{"compound": "gas-phase ligand exchange Ru(CH3)Cp(CO)2 + AlCl3 → RuCpCl(CO)2 + Al(CH3)Cl2", "method": "transition-state theory with Eckart tunneling on PBE0-D3(BJ)//ωB97X-D3(BJ)", "remark": "not checked against measurements", "common logarithm of the high-pressure limiting rate coefficient in cm³ molecule⁻¹ s⁻¹ at 100 °C": -20.7, "common logarithm of the high-pressure limiting rate coefficient in cm³ molecule⁻¹ s⁻¹ at 200 °C": -19.5, "common logarithm of the high-pressure limiting rate coefficient in cm³ molecule⁻¹ s⁻¹ at 300 °C": -18.8, "common logarithm of the high-pressure limiting rate coefficient in cm³ molecule⁻¹ s⁻¹ at 400 °C": -18.2}
{"compound": "protolytic elimination of H2 from GeH4 + HN(CH3)2 to form GeH3N(CH3)2 in the gas phase", "method": "transition-state theory with Eckart tunneling on PBE0-D3(BJ)//ωB97X-D3(BJ)", "remark": "the same calculation in ωB97M-V missed its lab check on rates", "common logarithm of the high-pressure limiting rate coefficient in cm³ molecule⁻¹ s⁻¹ at 100 °C": -36.5, "common logarithm of the high-pressure limiting rate coefficient in cm³ molecule⁻¹ s⁻¹ at 200 °C": -31.6, "common logarithm of the high-pressure limiting rate coefficient in cm³ molecule⁻¹ s⁻¹ at 300 °C": -28.4, "common logarithm of the high-pressure limiting rate coefficient in cm³ molecule⁻¹ s⁻¹ at 400 °C": -26.0}
{"compound": "protolytic elimination of CH3OH from Si(OCH3)(OH)3 + H2O to form Si(OH)4 in the gas phase", "method": "transition-state theory with Eckart tunneling on CCSD(T)//ωB97X-D3(BJ)", "remark": "the same calculation in ωB97M-V missed its lab check on rates", "common logarithm of the high-pressure limiting rate coefficient in cm³ molecule⁻¹ s⁻¹ at 100 °C": -26.6, "common logarithm of the high-pressure limiting rate coefficient in cm³ molecule⁻¹ s⁻¹ at 200 °C": -24.1, "common logarithm of the high-pressure limiting rate coefficient in cm³ molecule⁻¹ s⁻¹ at 300 °C": -22.5, "common logarithm of the high-pressure limiting rate coefficient in cm³ molecule⁻¹ s⁻¹ at 400 °C": -21.3}
{"compound": "the gas-phase protolysis Sc(Me-amd)3 + CH3OH → Sc(Me-amd)2(CH3O) + HMe-amd", "system": "HMe-amd: N,N'-dimethylacetamidine, Me-amd: N,N'-dimethylacetamidinate", "method": "transition-state theory with Eckart tunneling on ωB97M-V//ωB97X-D3(BJ)", "remark": "this method missed its lab check on rates; overstated, as the saddle lies below the reactants", "common logarithm of the high-pressure limiting rate coefficient in cm³ molecule⁻¹ s⁻¹ at 100 °C": -9.9, "common logarithm of the high-pressure limiting rate coefficient in cm³ molecule⁻¹ s⁻¹ at 200 °C": -11.0, "common logarithm of the high-pressure limiting rate coefficient in cm³ molecule⁻¹ s⁻¹ at 300 °C": -11.8, "common logarithm of the high-pressure limiting rate coefficient in cm³ molecule⁻¹ s⁻¹ at 400 °C": -12.4}
{"compound": "gas-phase insertion pathway from SiF4 + SiF2 to SiF3SiF3", "method": "transition-state theory with Eckart tunneling on r2SCAN-D4//ωB97X-D3(BJ)", "remark": "the same calculation in ωB97M-V missed its lab check on rates; may be far slower at low pressure", "common logarithm of the high-pressure limiting rate coefficient in cm³ molecule⁻¹ s⁻¹ at 100 °C": -22.4, "common logarithm of the high-pressure limiting rate coefficient in cm³ molecule⁻¹ s⁻¹ at 200 °C": -20.6, "common logarithm of the high-pressure limiting rate coefficient in cm³ molecule⁻¹ s⁻¹ at 300 °C": -19.3, "common logarithm of the high-pressure limiting rate coefficient in cm³ molecule⁻¹ s⁻¹ at 400 °C": -18.4}
{"compound": "protonolysis reaction TaBr5 + HN(CH3)2 → Ta(N(CH3)2)Br4 + HBr in the gas phase", "method": "transition-state theory with Eckart tunneling on r2SCAN-D4//ωB97X-D3(BJ)", "remark": "the same calculation in ωB97M-V missed its lab check on rates; part of the path wasn't followed, so the barrier may be higher", "common logarithm of the high-pressure limiting rate coefficient in cm³ molecule⁻¹ s⁻¹ at 100 °C": -19.4, "common logarithm of the high-pressure limiting rate coefficient in cm³ molecule⁻¹ s⁻¹ at 200 °C": -18.6, "common logarithm of the high-pressure limiting rate coefficient in cm³ molecule⁻¹ s⁻¹ at 300 °C": -18.0, "common logarithm of the high-pressure limiting rate coefficient in cm³ molecule⁻¹ s⁻¹ at 400 °C": -17.6}
{"compound": "gas-phase reaction MoO2(acac)2 + cyclo[NHSiH2NHSiH2] → MoO2(cyclo[NSiH2NHSiH2])(acac) + Hacac", "system": "second reactant: a molecular model of a silazane ring of two Si; surface modeled: silicon nitride; Hacac: acetylacetone (enol), acac: acetylacetonate", "method": "transition-state theory with Eckart tunneling on PBE0-D3(BJ)//ωB97X-D3(BJ) (ωB97X-V for some structures)", "remark": "not checked against measurements; a structure keeps a stray imaginary mode", "common logarithm of the high-pressure limiting rate coefficient in cm³ molecule⁻¹ s⁻¹ at 100 °C": -15.6, "common logarithm of the high-pressure limiting rate coefficient in cm³ molecule⁻¹ s⁻¹ at 200 °C": -15.7, "common logarithm of the high-pressure limiting rate coefficient in cm³ molecule⁻¹ s⁻¹ at 300 °C": -15.6, "common logarithm of the high-pressure limiting rate coefficient in cm³ molecule⁻¹ s⁻¹ at 400 °C": -15.6}
{"compound": "gas-phase formation of BBr2SiCl3 and HBr from BBr3 and SiHCl3 by silylation", "method": "transition-state theory with Eckart tunneling on PBE0-D3(BJ)//ωB97X-D3(BJ)", "remark": "not checked against measurements", "common logarithm of the high-pressure limiting rate coefficient in cm³ molecule⁻¹ s⁻¹ at 100 °C": -33.5, "common logarithm of the high-pressure limiting rate coefficient in cm³ molecule⁻¹ s⁻¹ at 200 °C": -29.6, "common logarithm of the high-pressure limiting rate coefficient in cm³ molecule⁻¹ s⁻¹ at 300 °C": -27.0, "common logarithm of the high-pressure limiting rate coefficient in cm³ molecule⁻¹ s⁻¹ at 400 °C": -25.2}
{"compound": "protolytic elimination of HBr from SiBr2I2 + HI to form SiBrI3 in the gas phase", "method": "transition-state theory with Eckart tunneling on CCSD(T)//ωB97X-D3(BJ)", "remark": "the same calculation in ωB97M-V missed its lab check on rates; its basis overbinds saddles with such heavy atoms, so the barrier is probably too low", "common logarithm of the high-pressure limiting rate coefficient in cm³ molecule⁻¹ s⁻¹ at 100 °C": -38.0, "common logarithm of the high-pressure limiting rate coefficient in cm³ molecule⁻¹ s⁻¹ at 200 °C": -32.8, "common logarithm of the high-pressure limiting rate coefficient in cm³ molecule⁻¹ s⁻¹ at 300 °C": -29.4, "common logarithm of the high-pressure limiting rate coefficient in cm³ molecule⁻¹ s⁻¹ at 400 °C": -27.0}
{"compound": "gas-phase abstraction Ru(C2H5)Cp(CO)2 + O → Ru(C2H4)Cp(CO)2 + OH", "method": "transition-state theory with Eckart tunneling on PW6B95-D3(BJ)//ωB97X-D3(BJ)", "remark": "not checked against measurements", "common logarithm of the high-pressure limiting rate coefficient in cm³ molecule⁻¹ s⁻¹ at 100 °C": -11.5, "common logarithm of the high-pressure limiting rate coefficient in cm³ molecule⁻¹ s⁻¹ at 200 °C": -11.7, "common logarithm of the high-pressure limiting rate coefficient in cm³ molecule⁻¹ s⁻¹ at 300 °C": -11.7, "common logarithm of the high-pressure limiting rate coefficient in cm³ molecule⁻¹ s⁻¹ at 400 °C": -11.8}
{"compound": "gas-phase conversion of the N,N'-dimethylacetamidinate complex Ir(Me-amd)(CO) to IrH(Me-amd)(CH3)(CO) by oxidative addition of CH4", "system": "Me-amd: N,N'-dimethylacetamidinate", "method": "transition-state theory with Eckart tunneling on PBE0-D3(BJ)//ωB97X-D3(BJ)", "remark": "the same calculation in ωB97M-V missed its lab check on rates; in ωB97M-V at 300 °C it's limited by collisions, so only an upper bound; overstated, as the saddle lies below the reactants; may be far slower at low pressure", "common logarithm of the high-pressure limiting rate coefficient in cm³ molecule⁻¹ s⁻¹ at 100 °C": -9.2, "common logarithm of the high-pressure limiting rate coefficient in cm³ molecule⁻¹ s⁻¹ at 200 °C": -9.2, "common logarithm of the high-pressure limiting rate coefficient in cm³ molecule⁻¹ s⁻¹ at 300 °C": -9.2, "common logarithm of the high-pressure limiting rate coefficient in cm³ molecule⁻¹ s⁻¹ at 400 °C": -9.1}
{"compound": "protolytic elimination of HF from W(CH3O)F5 + CH3OH to form W(CH3O)2F4 in the gas phase", "method": "transition-state theory with Eckart tunneling on PW6B95-D3(BJ)//ωB97X-D3(BJ)", "remark": "the same calculation in ωB97M-V missed its lab check on rates", "common logarithm of the high-pressure limiting rate coefficient in cm³ molecule⁻¹ s⁻¹ at 100 °C": -23.3, "common logarithm of the high-pressure limiting rate coefficient in cm³ molecule⁻¹ s⁻¹ at 200 °C": -21.6, "common logarithm of the high-pressure limiting rate coefficient in cm³ molecule⁻¹ s⁻¹ at 300 °C": -20.5, "common logarithm of the high-pressure limiting rate coefficient in cm³ molecule⁻¹ s⁻¹ at 400 °C": -19.7}
{"compound": "protolytic elimination of HCl from Ta(CH3)3ClI + HI to form Ta(CH3)3I2 in the gas phase", "method": "transition-state theory with Eckart tunneling on CCSD(T)//ωB97X-D3(BJ)", "remark": "the same calculation in ωB97M-V missed its lab check on rates; its basis overbinds saddles with such heavy atoms, so the barrier is probably too low", "common logarithm of the high-pressure limiting rate coefficient in cm³ molecule⁻¹ s⁻¹ at 100 °C": -22.2, "common logarithm of the high-pressure limiting rate coefficient in cm³ molecule⁻¹ s⁻¹ at 200 °C": -20.4, "common logarithm of the high-pressure limiting rate coefficient in cm³ molecule⁻¹ s⁻¹ at 300 °C": -19.2, "common logarithm of the high-pressure limiting rate coefficient in cm³ molecule⁻¹ s⁻¹ at 400 °C": -18.4}
{"compound": "gas-phase protolysis TaH3Cp2 + N2H4 → TaH2(NH2NH)Cp2 + H2", "method": "transition-state theory with Eckart tunneling on PW6B95-D3(BJ)//ωB97X-D3(BJ)", "remark": "the same calculation in ωB97M-V missed its lab check on rates; part of the path wasn't followed, so the barrier may be higher", "common logarithm of the high-pressure limiting rate coefficient in cm³ molecule⁻¹ s⁻¹ at 100 °C": -40.6, "common logarithm of the high-pressure limiting rate coefficient in cm³ molecule⁻¹ s⁻¹ at 200 °C": -35.0, "common logarithm of the high-pressure limiting rate coefficient in cm³ molecule⁻¹ s⁻¹ at 300 °C": -31.3, "common logarithm of the high-pressure limiting rate coefficient in cm³ molecule⁻¹ s⁻¹ at 400 °C": -28.7}
{"compound": "gas-phase addition Ta((CH3)3CN)(N(CH3)2)3 + BCl3 -> Ta(BCl2NC(CH3)3)(N(CH3)2)3Cl", "method": "transition-state theory with Eckart tunneling on PW6B95-D3(BJ)//ωB97X-D3(BJ)", "remark": "not checked against measurements; a lower saddle may exist; overstated, as the saddle lies below the reactants; may be far slower at low pressure", "common logarithm of the high-pressure limiting rate coefficient in cm³ molecule⁻¹ s⁻¹ at 100 °C": -14.8, "common logarithm of the high-pressure limiting rate coefficient in cm³ molecule⁻¹ s⁻¹ at 200 °C": -15.0, "common logarithm of the high-pressure limiting rate coefficient in cm³ molecule⁻¹ s⁻¹ at 300 °C": -15.1, "common logarithm of the high-pressure limiting rate coefficient in cm³ molecule⁻¹ s⁻¹ at 400 °C": -15.1}
{"compound": "gas-phase protolysis Pt(MeCp)(CH3)2(NH2) + NH3 → Pt(MeCp)(CH3)(NH2)2 + CH4", "method": "transition-state theory with Eckart tunneling on r2SCAN-D4//ωB97X-D3(BJ)", "remark": "the same calculation in ωB97M-V missed its lab check on rates", "common logarithm of the high-pressure limiting rate coefficient in cm³ molecule⁻¹ s⁻¹ at 100 °C": -35.1, "common logarithm of the high-pressure limiting rate coefficient in cm³ molecule⁻¹ s⁻¹ at 200 °C": -30.8, "common logarithm of the high-pressure limiting rate coefficient in cm³ molecule⁻¹ s⁻¹ at 300 °C": -27.8, "common logarithm of the high-pressure limiting rate coefficient in cm³ molecule⁻¹ s⁻¹ at 400 °C": -25.6}